{"compound": "Al on Si's site with added H near the interface of nitrided SiO2 on the polar faces of 4H-SiC", "system": "0.5 Å deep on the 4H-SiC side of interface 1, nitrided SiO₂/Si-face 4H-SiC(0001)", "method": "TASK", "remark": "one site in one model; a metastable level in HSE06; the same calculation in HSE06 missed its lab check", "ε(-1/-2) − E_VBM, 4H-SiC [eV]": 1.32}